crystal	symmetry	case	theory	remark	result
monoclinic ordered Zr$_{0.25}$Ti$_{0.75}$O$_{2}$	Cm	+1.6% (100) biaxial strain	DFT (LDA)	-	energy relative to the unstrained cell 5.277 meV/atom; mean in-plane stress, positive in tension 4.240 GPa
WSnO4	Pnna	+2.4% biaxial strain in the (010) plane	DFT (PBEsol)	-	energy relative to the unstrained cell 6.785 meV/atom; mean in-plane stress, positive in tension 3.389 GPa
CaF2	Fm-3m	-0.75% uniaxial strain along [110]	DFT (LDA)	doubtful: it includes the strain energy of another functional's geometry	energy relative to the unstrained cell -1.199 meV/atom
trigonal ordered W$_{0.5}$Mo$_{0.5}$SSe	P3m1	-1% uniaxial deformation along [11$\bar{2}$0]	PET-OMat-S+D3(BJ) (machine-learned potential)	-	energy relative to the unstrained cell 1.114 meV/atom; uniaxial stress, positive in tension -1.948 GPa
CsRbI8	Pc	+1% biaxial strain in the (001) plane	PET-MAD-S 1.6 (machine-learned potential)	-	energy relative to the unstrained cell 0.413 meV/atom; mean in-plane stress, positive in tension 0.135 GPa
orthorhombic GeO$_{4}$Zr	Cmmm	ε = +2% along [010], all other strain components zero	DFT (PBEsol)	-	energy relative to the unstrained cell 5.893 meV/atom; uniaxial stress, positive in tension 8.762 GPa
tetragonal OSZr	-	-2% uniaxial deformation along [110]	DFT (PBEsol)	-	energy relative to the unstrained cell 4.911 meV/atom; uniaxial stress, positive in tension -5.824 GPa
orthorhombic O$_{10}$RuV$_{2}$W	Pmn2$_{1}$	+3% (001) biaxial strain, out-of-plane dimension fixed	DFT (PBE)	-	energy relative to the unstrained cell 17.36 meV/atom; mean in-plane stress, positive in tension 5.289 GPa
monoclinic ordered CdSe$_{0.25}$Te$_{0.75}$	Cm	-2.4% (100) biaxial strain	PET-OMat-S (machine-learned potential)	-	energy relative to the unstrained cell 8.715 meV/atom; mean in-plane stress, positive in tension -1.705 GPa
18R-SZn	-	+0.5% uniaxial deformation along [0001]	PET-MAD-S 1.6 (machine-learned potential)	-	energy relative to the unstrained cell 0.191 meV/atom; uniaxial stress, positive in tension 0.612 GPa
rhombohedral LaN$_{3}$O$_{6}$	R3m	-3.6% (0001) biaxial strain	DFT (PBEsol)	-	energy relative to the unstrained cell 8.392 meV/atom; mean in-plane stress, positive in tension -2.394 GPa
wurtzite Si$_{0.5}$Ge$_{0.5}$	P6$_{3}$mc	ε = +2.4% along [11$\bar{2}$0], all other strain components zero	Tersoff (force field)	-	energy relative to the unstrained cell 6.213 meV/atom; uniaxial stress, positive in tension 3.859 GPa
tetragonal ordered Mg$_{0.5}$Hg$_{0.25}$Zn$_{0.25}$O	P4mm	+2.4% [110]/[001] shear strain	PET-MAD-S 1.6 (machine-learned potential)	-	energy relative to the unstrained cell 0.864 meV/atom; shear stress 0.985 GPa
orthorhombic O$_{5}$Ta$_{2}$	Cmmm	-2.4% uniaxial deformation along [001]	DFT (PBE)	-	energy relative to the unstrained cell 18.77 meV/atom; uniaxial stress, positive in tension -17.42 GPa
hexagonal Br$_{2}$PPb$_{2}$Rb	P$\bar{6}$m2	+1% (0001) biaxial strain	RPBE	-	energy relative to the unstrained cell 0.953 meV/atom; mean in-plane stress, positive in tension 0.438 GPa
tetragonal Al$_{2}$NiRu	P4/mmm	+1% (110) biaxial strain	PET-MAD-S 1.6 (machine-learned potential)	-	energy relative to the unstrained cell 2.992 meV/atom; mean in-plane stress, positive in tension 3.716 GPa